Mg3Ni2Ir3B (P-62m, no. 189), 193Ir nuclear gamma resonance (NGR) spectrum / DFT (r2SCAN) / isomer shift against Ir metal (Ir): -0.03 mm/s
YRuIrSi2 (I-4m2, no. 119), 193Ir nuclear gamma resonance (NGR) spectrum / DFT (r2SCAN) / isomer shift against Ir metal (Ir): 0.15 mm/s
VCoIrAl (F-43m, no. 216), 193Ir nuclear gamma resonance (NGR) spectrum / DFT (r2SCAN) / isomer shift against Ir metal (Ir): 1.29 mm/s / quadrupole splitting (Ir): 0.00 mm/s
TlFeIrO6 (P312, no. 149), 193Ir nuclear gamma resonance (NGR) spectrum / DFT (r2SCAN) / isomer shift against Ir metal (Ir): 0.66 mm/s
TiIrAl (P6_3/mmc, no. 194), 193Ir nuclear gamma resonance (NGR) spectrum / DFT (r2SCAN) / isomer shift against Ir metal (Ir): 1.04 mm/s
Sc2NiIr (P4/mmm, no. 123), 193Ir nuclear gamma resonance (NGR) spectrum / DFT (r2SCAN) / isomer shift against Ir metal (Ir): 1.36 mm/s
Gd6IrCl10 (P-1), 193Ir Mössbauer spectrum / r²SCAN+rVV10 / isomer shift against Ir metal (Ir): 3.75 mm/s
Ba2IrPtSn4 (Amm2, no. 38), 193Ir nuclear gamma resonance (NGR) spectrum / DFT (r2SCAN) / isomer shift against Ir metal (Ir): -0.36 mm/s
SrIrIn (Pnma, no. 62), 193Ir nuclear gamma resonance (NGR) spectrum / DFT (r2SCAN) / isomer shift against Ir metal (Ir): 0.82 mm/s
Sr2IrGa3 (P6_3/mmc, no. 194), 193Ir nuclear gamma resonance (NGR) spectrum / DFT (r2SCAN) / isomer shift against Ir metal (Ir): 0.00 mm/s
Rh5IrZn4 (P4/mmm, no. 123), 193Ir nuclear gamma resonance (NGR) spectrum / DFT (r2SCAN) / isomer shift against Ir metal (Ir): 0.14 mm/s
Mn5Ir (C2/m, no. 12), 193Ir nuclear gamma resonance (NGR) spectrum / DFT (r2SCAN) / isomer shift against Ir metal (Ir): 0.94 mm/s
CaIr4Sn6 (I-42m), 193Ir Mössbauer spectrum / DFT (r2SCAN) / isomer shift against Ir metal (Ir): -0.74 mm/s
Sc2IrPt (Fm-3m, no. 225), 193Ir nuclear gamma resonance (NGR) spectrum / DFT (r2SCAN) / isomer shift against Ir metal (Ir): 1.67 mm/s / quadrupole splitting (Ir): 0.00 mm/s
SrIrPd2Ga4 (R-3m), 193Ir Mössbauer spectrum / DFT (r2SCAN) / isomer shift against Ir metal (Ir): -0.61 mm/s
La3Ir2In3 (C2/m, no. 12), 193Ir nuclear gamma resonance (NGR) spectrum / DFT (r2SCAN) / isomer shift against Ir metal (Ir): 0.92 mm/s